Calculated properties

The reaction Si-CH3 + H2S → Si-SH + CH4 of one molecule with one Si-CH3 bond in low-k organosilicate glass (SiCOH) with a 2:3 CH3:Si ratio (Si27C18O45H54 supercell) (one bond picked for low TS energy, initial length 1.84 Å, attacked Si coordination: 3 O + 1 C, leaving C coordination: 3 H + 1 Si (109°, 112°, 112° to the bond), values at the TS) was studied in r²SCAN+rVV10 (remark: the glass is a bond-switching model), where its Bader charge of the attacked Si equals 3.15 e, its Bader charge of the leaving C equals -0.54 e, its Bader charge of the molecule's S equals -0.48 e and its Bader charge of the transferred H equals 0.10 e.
Within r²SCAN ΔSCF on r²SCAN+rVV10 geometries, a Cl atom (bonded to Hf, and to W of the surface; one of 3 alike) of intact adsorbed HfCl4 on W(110) (clean surface) (θ = 0.88 nm⁻²) (remark: its lab check passed, but had no case like this) is found to have a core-level Cl 2p3/2 binding energy (from the Fermi level, calibrated to one measured line) of 198.69 eV.
Within r²SCAN, a Zn atom (neighbours O at 1.98, 1.98, 1.99 and 2.06 Å; nearest metal Zn at 2.86 Å; 1.88 Å from the defect) at an O vacancy (charge +1; the missing O was bonded to 2 Ga and 2 Zn; nearest metals Ga at 1.8 Å, Zn at 1.9 Å, Ga at 2.4 Å, Zn at 2.4 Å and Ga at 3.5 Å) in amorphous 1:3:6 indium-gallium-zinc oxide (remark: not checked against measurements; a learned potential made the glass; the isotropic part lacks core polarization; this form is never the stable one in HSE06) is found to have an isotropic ⁶⁷Zn hyperfine coupling of 8.6 MHz, a principal ⁶⁷Zn hyperfine value (smallest in size) of 5.8 MHz, a principal ⁶⁷Zn hyperfine value (middle in size) of 8.4 MHz and a principal ⁶⁷Zn hyperfine value (largest in size) of 11.5 MHz.
B on Si's site next to interstitial H in β-Si3N4 (P63/m) (net spin 0 μB at charge 0 and 1 μB at charge -1, in a metastable form at charge 0) was studied in r²SCAN (remark: one charge is never the lowest (negative U)), where its mass-weighted displacement ΔQ between the charge states (0/-1) equals 1.89 amu^½ Å and its largest displacement of an atom between the charge states (0/-1) equals 1.13 Å.
Within r²SCAN-D4//ωB97X-D3(BJ), gaseous Ti(NEt2) (name: (diethylamido)titanium) (remark: the doublet is spin-contaminated, so the true gap may differ much; a ground state's spin is unsure) is found to have an electronic energy of the doublet relative to the quartet of 0.44 eV.
The band of the bend of GeH bonded to three Ge (4 modes per cell) at the reacting site after the step Ge-H* + MoO2Cl2 → Ge-MoO2Cl* + HCl on Ge(100)-(2×1):H with one H bonded to each Ge of every dimer (1.3 nm² per periodic cell) was studied in r²SCAN+rVV10 (remark: not checked against measurements; this method's intensities are noisy on Si and Ge, and weak ones by twofold or more; the product may have lower forms), where its infrared intensity (per cell, field normal to the surface) equals 1.0 km/mol.
Within HISS, a P_O center in InGaZnO4 (P2/m) (ordered cation arrangement, O site bonded to 3 In and 1 Zn at 2.12 Å on average, net magnetization 1 μB (q = +4), 0 μB (q = +3)) (remark: it has rearranged away from the named sites; one charge is never the lowest (negative U); an unsure charge correction; such values missed their lab check) is found to have a relaxation energy (charge +4, from the geometry of charge +3) of 1.44 eV and a relaxation energy (charge +3, from the geometry of charge +4) of 1.17 eV.
Within transition-state theory on ωB97M-V//r²SCAN+rVV10, MoOF4 adsorbed on amorphous HfO2 surface bearing 6.7 OH groups per nm² (in-plane cell area 1.19 nm²) (remark: not checked against measurements; includes a rearrangement of the surface; one patch of a glass that a learned potential made; the adsorbed molecule has a nearly broken bond) is found to have a Arrhenius activation energy of molecular desorption (250 °C) of 2.22 eV, a log10 of the rate constant of molecular desorption in s⁻¹ (150 °C) of -8.6, a log10 of the rate constant of molecular desorption in s⁻¹ (250 °C) of -3.5, a log10 of the rate constant of molecular desorption in s⁻¹ (350 °C) of -0.1 and a log10 of the rate constant of molecular desorption in s⁻¹ (450 °C) of 2.4.
gaseous TeH(iPr) (name: hydrido(isopropyl)tellurium) was studied in binary-encounter-Bethe (BEB) theory on Hartree-Fock orbitals with an ωB97M-V threshold (remark: not checked against measurements), where its total electron-impact ionization cross section at 10 eV equals 0.684 Å², its total electron-impact ionization cross section at 12 eV equals 1.59 Å², its total electron-impact ionization cross section at 15 eV equals 3.23 Å², its total electron-impact ionization cross section at 20 eV equals 6.31 Å², its total electron-impact ionization cross section at 30 eV equals 10.5 Å² and its total electron-impact ionization cross section at 50 eV equals 13.4 Å².
Within ωB97X-D3(BJ), gaseous 4-MeC6H4NH2⁺ (doublet, cation of: 4-methylaniline) is found to have a lowest Hirshfeld spin population on one C atom that bears no H of 0.13, a highest Hirshfeld spin population on one C atom that bears no H of 0.27, a lowest Hirshfeld spin population on one CH group of -0.01, a highest Hirshfeld spin population on one CH group of 0.15 and a Hirshfeld spin population on the CH3 group of 0.07.
Within r²SCAN+rVV10//rev-vdW-DF2, the reaction Ni(CH2CHCH2)(Cp)* + H* → Ni(CH2CHCH2)* + CpH* on Ni(111) (remark: this method puts whole depositions too far uphill) is found to have a reaction energy (each species adsorbed separately) of -0.75 eV.
A surface Zn atom (bonded to 4 S; 2.0 Å below the surface's top heavy atom; one of 6 alike) of bare zinc-blende ZnS(110) was studied in PBEsol ΔSCF on r²SCAN+rVV10 geometries (remark: its lab check passed, but had no case like this; its calibration, in a metal, may not carry over), where its core-level Zn 2p3/2 binding energy (from the vacuum level, calibrated to one measured line) equals 1027.18 eV.
Within r²SCAN+rVV10, antipolar o-Hf0.5Zr0.5O2 (Pbca) with 6.25% Ga cation substitution compensated by 1.56% vacancies on the O sublattice (film constrained in plane to the (111) net of the polar phase, biaxially strained by 0%, own lowest-energy orientation, alloy modeled by one Hf15Zr15Ga2O63 SQS) (remark: not checked against measurements) is found to have a shortest edge of the pseudocubic cell of 4.999 Å, a middle edge of the pseudocubic cell of 5.067 Å and a longest edge of the pseudocubic cell of 5.225 Å.
Within r²SCAN + Boltzmann transport, Mo2CoB2 (Immm) (remark: this method missed its lab check) is found to have a phonon-limited resistivity at 373 K (along a) of 27.4 μΩ cm, a phonon-limited resistivity at 373 K (along b) of 21.2 μΩ cm, a phonon-limited resistivity at 373 K (along c) of 36.2 μΩ cm and a phonon-limited resistivity at 373 K (averaged over directions) of 27.0 μΩ cm.
Within PBEsol + Boltzmann transport, CsCl-type RuAl(110) carrying a lone F adsorbate in every surface cell (surface cell area 101 Å²) (remark: the same calculation in r2SCAN missed its lab check on pure metals) is found to have a diffuseness 1 - p of electron scattering (share of drift momentum lost, 0 if specular) of 0.543, an added resistivity times thickness per surface of a thick film (averaged over current directions) of 5.90 μΩ cm nm, an added resistivity times thickness per surface of a thick film (current along [001]) of 1.98 μΩ cm nm, an added resistivity times thickness per surface of a thick film (current along [1-10]) of 9.83 μΩ cm nm, a diffuse-scattering cross-section per defect of 12.4 Å² and a rise in resistivity times thickness over the clean surface's, scaled to one defect per nm² of 1.35 μΩ cm nm.
gaseous LaCl3(C2H4) (name: trichloro(ethylene)lanthanum) was studied in binary-encounter-Bethe (BEB) theory on Hartree-Fock orbitals with an ωB97M-V threshold (remark: not checked against measurements; Hartree-Fock's electronic state may differ from DFT's), where its electron-impact ionization rate coefficient (Maxwellian electrons, kT = 2 eV) equals 3.8e-16 m³/s, its electron-impact ionization rate coefficient (Maxwellian electrons, kT = 3 eV) equals 3.6e-15 m³/s, its electron-impact ionization rate coefficient (Maxwellian electrons, kT = 5 eV) equals 2.6e-14 m³/s and its electron-impact ionization rate coefficient (Maxwellian electrons, kT = 10 eV) equals 1.3e-13 m³/s.